Computed values

A Ga atom (neighbours O at 1.80, 1.80, 1.87 and 1.88 Å; nearest metal Zn at 2.73 Å; 3.31 Å from the defect) at interstitial H (charge +1; as a hydroxyl; nearest metals Zn at 2.4 Å, Zn at 2.4 Å, Zn at 2.6 Å, Ga at 2.7 Å and Zn at 2.7 Å) in amorphous oxide of Ga and Zn in the atomic ratio 1:1 was studied in LAK ΔSCF on r²SCAN geometries (remark: not checked against measurements; a learned potential made the glass; includes a lasting rearrangement of the glass; without the cell's charged background, about 0.2 eV higher per unit of positive charge), where its XPS chemical shift ΔEb of the Ga 2p level relative to its mean in the defect-free film equals -0.39 eV.
Within r²SCAN+rVV10, a BaTiO₃/BaZrO₃ superlattice (perovskite structure, (001) orientation) (3 and 1 cation planes in turn, stress-free, space group Pmc21) (remark: not checked against measurements) is found to have a maximum oxygen offset with respect to its site in the ideal structure of 0.15 angstrom.
Within LAK ΔSCF on r²SCAN geometries, an O atom (neighbours Ga at 1.97 Å (which has 6 O), In at 2.06 Å (5 O), In at 2.22 Å (6 O), Ga at 2.30 Å (5 O); 2.05 Å from the defect) at an O vacancy (charge +2; the missing O was bonded to 2 In and 1 Ga; nearest metals In at 2.2 Å, In at 2.2 Å, Ga at 2.9 Å, In at 3.1 Å and Ga at 3.2 Å) in amorphous oxide of In and Ga in the atomic ratio 2:1 (remark: not checked against measurements; a learned potential made the glass; without the cell's charged background, about 0.2 eV higher per unit of positive charge) is found to have a XPS chemical shift ΔEb of the O 1s level relative to its mean in the defect-free film of -0.05 eV.
Within RPBE//rev-vdW-DF2, Mo((CH3)3CN)2Cl2 adsorbed on Mo(110) precovered with 9.1 CO per nm² (simulation cell of 1.75 nm² in the surface plane) (remark: the same calculation in rev-vdW-DF2 missed its lab check on clean surfaces; the surface itself rearranges; the layer rearranges into a higher form than its reference, and a lower one may exist; it may split as it lands; a ligand has nearly left the adsorbed molecule) is found to have an adsorption energy (negative values indicate binding) of 2.83 eV.
Mo on a lattice site in cubic C [Fd-3m, cubic] (charge 0, spin 1, about Td symmetry, nucleus: C with 4 C at 1.52 to 1.55 Å, 3.93 Å from the atom with the most spin, mean of 12 alike) was studied in r²SCAN on HSE06 geometries (remark: in a test radical the isotropic part was over 25% off the all-electron value), where its A_iso(¹³C) equals 1.50 MHz and its ¹³C anisotropic hyperfine parameter b (A∥ = a + 2b) equals 0.46 MHz.
Within HSE06 on r²SCAN+rVV10 geometries, wurtzite AlN with Zn on 16.7% of the cation sites and Zr on 16.7% of the cation sites ((0001) film at -3% biaxial strain, one quasi-random Al32Zn8Zr8N48 cell, uniform polarization reversal through the layered hexagonal structure) is found to have a theoretical E_gap (at the transition state) of 2.81 eV.
A Ga atom (bonded to 5 O; 3.70 Å from the defect) at interstitial H (charge -1; as H on metal; nearest metals In at 1.8 Å, Zn at 1.9 Å, Ga at 2.7 Å, Zn at 2.8 Å and In at 3.6 Å) in amorphous In-Ga-Zn-O (In:Ga:Zn = 2:1:2) was studied in r²SCAN (remark: not checked against measurements; a learned potential made the glass; usually not the lowest form at this charge; includes a lasting rearrangement of the glass; without the cell's charged background, about 0.2 eV higher per unit of positive charge; with the core hole its sign may differ), where its initial-state chemical shift of the Ga 1s binding energy from its mean in the defect-free film equals -0.10 eV and its defect-induced initial-state shift in the Ga 1s binding energy of the same atom equals 0.05 eV.
Within PBEsol ΔSCF on r²SCAN+rVV10 geometries, a surface Hf atom (bonded to 5 O and F, and to C of the adsorbate; 3.3 Å below the adsorbate-free surface's top heavy atom) beside intact adsorbed AlEt3 on amorphous HfO₂ surface at a coverage of 6.7 F atoms per nm² (adsorbate coverage of 0.84 per nm²) (remark: its lab check passed, but had no case like this; one small patch, and a learned potential made the glass; the surface is metastable, as it has a lower form; less sure for a transition metal in a compound) is found to have a ΔBE(Hf 4f7/2) vs. the substrate peak of 0.63 eV.